DFT results

A N-on-O substitution in baddeleyite-type hafnium(IV) oxide (on the O site with 3 Hf neighbours at a mean 2.08 Å, net spin 1 μB at charge +2 and 0 μB at charge +1, in a metastable form at charge +1) was studied in DFT-r2SCAN (remark: it has rearranged away from the named sites; one charge is never the lowest (negative U); the host also self-traps holes; such energies were too low in their lab check), where its vertical photoionization energy (hole release from charge +2) equals 2.56 eV.